- SiH4(ads) → SiH3(ads) + H(ads) on Me-amd-precovered (3.1 nm⁻²) Ru(0001), 1.59 nm² cell, Me-amd: N,N'-dimethylacetamidinate: r²SCAN+rVV10//rev-vdW-DF2 (remark: the same calculation in rev-vdW-DF2 missed its lab check on clean surfaces' barriers; an adsorbed state may be short-lived; it may split as it lands) activation barrier relative to the adsorbed reactant 0.01 eV
- monoclinic ZrO2 in P21/c, F on O's site next to Hf on Zr's site, charge 0, spin 1/2, on the O site with 3 Zr at a mean 2.09 Å, about C1 symmetry, nucleus: Hf with 6 O at 2.04 to 2.24 Å and 1 F at 2.12 Å, part of the defect, 4.18 Å from the atom with the most spin: PBEsol on HSE06 geometries Voronoi spin population of the atom 0.003 electrons
- amorphous AlOF, ligand transfer F* + AlCl3 → Cl* + AlFCl2, which hands Cl to a top Al atom (originally bonded to 4 F and 2 O), 1.39 nm² cell: HSE06-D3(BJ)//r²SCAN+rVV10 (remark: r2SCAN+rVV10 missed its lab check on barriers; a higher saddle may lie on the way; one site of one small amorphous model; the saddle covers only part of the step; the saddle may be that of another motion; the starting site has a lower form) Ea from the adsorbed state 1.11 eV, energy of the TS referenced to the separated reactants -0.69 eV, barrier for the reverse step, starting from the adsorbed products 0.96 eV
- isolated Rh atom dissolved in borosilicate glass (B/Si = 4/15), charge +1, mean over cells: r²SCAN (remark: not checked against measurements; the glass is a bond-switching model) barrier to diffuse 10 Å from its lowest-energy site 0.56 eV